{"compound": "HBr adsorbed on bare α-Al2O3(0001)", "system": "coverage 0.73 per nm², reacted: split into Br (on Al) and H (on O), 1 Br-H bond opened", "method": "r2SCAN+rVV10", "shortest bond from adsorbate Br to surface Al [Å]": 2.28, "shortest bond from adsorbate H to surface O [Å]": 0.97}